r2SCAN+rVV10 predicts that the reaction Nb-O + H2S → Nb-SH + H-O of one molecule with one Nb-O bond in Nb2O5 glass (pristine network before the molecule arrives, at one representative 1.94 Å bond from the attacked Nb in its NbO7 unit to the leaving O, which bridges 2 Nb at 166°) (remark: a learned potential made the glass) has a Bader atomic charge Q of the attacked niobium centre of 2.83 e and a Bader effective charge of the departing O atom of -1.12 e.